Simulation summary

With optB86b-vdW, we obtain for monoclinic Ta5WN6 (#8) a N(E) within ~0.4 eV of EF of 0.253 states/eV per atom.
Calculations on tetragonal RbLaIrO4 (#107) (under biaxial strain of +2% in the (100) plane, other dimensions fixed) with DFT (PBE) yield an average distance from each atom to its closest neighbor of 2.183 angstrom, a minimum first-shell coordination distance d_min of Rb of 2.647 angstrom and a longest Rb–neighbour distance in the first coordination sphere of 2.980 angstrom.
With GW (G0W0@PBE), we obtain for Al4TeSeS2 (P3m1) (at 1.5 GPa) a calculated band gap Eg of 1.2 eV.
Calculations on orthorhombic Al4PAs3 (#25) with DFT (PBEsol) yield a crystal density of 3.388 g/cm^3, an average distance from each atom to its closest neighbor of 2.417 angstrom, a unit-cell parameter a of 3.982 angstrom, a unit-cell parameter b of 7.966 angstrom, a c lattice constant of 5.618 angstrom and an average nearest-neighbor distance at the 4-coordinate Al site of 2.437 angstrom.
Calculations on Pb4Sb2O (I4/mmm) with DFT (PBEsol) yield an enthalpy of formation of -0.2 eV/atom.
With DFT (PBEsol), we obtain for tetragonal TiWO5 (#107) (remark: doubtful) an electron effective mass m* of 0.37 m_e.
Calculations on tetragonal Y2ScAlO6 (#123) with SevenNet-l3i5 (machine-learned potential) yield a min. optical phonon freq. at Γ (imag. as negative) of -221.5 1/cm.
With DFT (PBE), we obtain for tetragonal La2ScFeO6 (#123) an enthalpy of formation of -2.8 eV/atom.
With GW (G0W0@PBE), we obtain for rhombohedral NaOH (#160) a calculated band gap Eg of 6.3 eV.
With DFT (PBEsol), we obtain for orthorhombic Hf2ZrNbO8 (#38) ([001]–[010] shear strain: +1.5%) an average distance from each atom to its closest neighbor of 2.051 angstrom, a minimum first-shell coordination distance d_min of Hf of 2.045 angstrom and a longest Hf–neighbour distance in the first coordination sphere of 2.459 angstrom.
Calculations on Cu3Sb2P4 (P-43m) with r2SCAN meta-GGA yield an enthalpy of formation of 0.4 eV/atom.
With RPBE, we obtain for cubic Sr2ZrTiO6 (#225) a calculated direct band gap of 2.551 eV.
Calculations on rhombohedral YSb5O12 (#166) with DFT (PBEsol) yield an enthalpy of formation of -1.7 eV/atom.
Calculations on a sheet of NbSe2 (+1.2% in-plane uniaxial strain perpendicular to the shortest lattice vector) with DFT (PBEsol) yield a vacuum work function of 5.6 eV.
Calculations on layered perovskite Sr2RuO4 ((001) in-plane biaxial strain of -2.25%) with vdW-DF-cx yield a N(E) within ~0.2 eV of EF of 0.409 states/eV per atom.
Calculations on orthorhombic MnNiF4 (#65) ([100] axis strained uniaxially by -0.8%) with PBE+U yield a largest local magnetic moment (spin contribution) of 4.685 μ_B.
With DFT (PBEsol), we obtain for trigonal Ge3SSe2 (#164) an atomic volume of 21 Å³ per atom.
Calculations on CuPb2Sn2 (Ccc2) (on the lattice of AuPb2Sn2) with DFT (PBEsol) yield a calculated band gap Eg of 0.0 eV.
With DFT (PBEsol), we obtain for monoclinic Hf2ZrGeO8 (#10) ((001) in-plane biaxial strain of -0.5%) a calculated direct band gap of 2.591 eV.
With DFT (PBE), we obtain for monoclinic SnMgGe2N4 (#8) ((001) in-plane biaxial strain of +2.4%) (remark: doubtful: the k-points may have missed a band edge, or a crossing of bands) an electron effective mass m* of 0.63 m_e.
Calculations on trigonal InGaN2 (#156) ([1-100] axis strained uniaxially by -4.5%) with DFT-LDA yield a min. optical phonon freq. at Γ (imag. as negative) of 96.08 1/cm.
Calculations on monoclinic CrMoO6 (#11) with rev-vdW-DF2 yield an enthalpy of formation of -1.9 eV/atom.
With HSE06@PBE, we obtain for monoclinic InAl3NAs3 (#8) ((001) in-plane biaxial strain of +2%) a calculated direct band gap of 1.067 eV.
Calculations on cubic NaMnH3 (#221) ((111) in-plane biaxial strain of -0.75%) with SevenNet-0 (machine-learned potential) (remark: not the ground state) yield an atomic volume of 9 Å³ per atom.